Sc₃Se₂S₂ (space group C2/m, no. 12), +2% biaxial strain in the (001) plane | vdW-DF-C09 | density of states within about 0.2 eV of the Fermi energy 0.314 states/eV per atom
W2VMo3Cr2 (space group I4mm) | DFT (r2SCAN) | average volume per atom 14.4 Å^3/atom
MnSiO3 (space group Pmma), on the lattice of CuSiO3 | rVV10 | magnetic moment per atom 1.00 μB per atom
Zn₄CdSeTe₄ (space group R3m, no. 160), +2.4% biaxial strain in the (10-10) plane, other dimensions held | PET-MAD-S 1.6 (machine-learned potential) (remark: without LO-TO splitting) | highest Γ-point phonon frequency 208 cm-1
beta-WB (space group Cmcm) | PET-OMAD-S (machine-learned potential) (remark: without LO-TO splitting) | highest Γ-point phonon frequency 637 cm-1
In₂Zr₂Sc₄ON (space group I4/mmm, no. 139) | r2SCAN+rVV10 | average volume per atom 17.6 Å^3/atom
PbGe₆Si (space group P3m1, no. 156) | mBEEF | density of states within about 0.2 eV of the Fermi energy 0.104 states/eV per atom
Bi₂Mg₂Ca (space group P-3m1, no. 164) | DSH | calculated bandgap 1.03 eV
Ti₃Ta₃N₄ (space group P4mm, no. 99), on the lattice of Ta3W3N4 | DFT-PBEsol | phonon contribution to the basal-plane electrical resistivity at room temperature 26.18 μΩ-cm | ρ_ph(300 K) along c 220.9 μΩ-cm | electron-phonon coupling constant λ 0.508 | mean free path l_e of conduction electrons at room temperature 3.447 nm
Al₂AgBaSi (space group Imm2, no. 44), on the lattice of BaMgAl2Si | hybrid DFT (HSE06) | calculated bandgap 0.00 eV
Rb5TlC2O6F2 (space group Pm) | DFT (r2SCAN) (remark: doubtful: the cell and its end members may not have kept one structure) | E_mix (ref. Tl₃CO₃F and Rb₃CO₃F, both P63/m) -7.885 meV atom⁻¹
PdPt₂Fe (space group P4/mmm, no. 123) | PET-OMat-S (machine-learned potential) (remark: not the ground state) | average volume per atom 14.7 Å^3/atom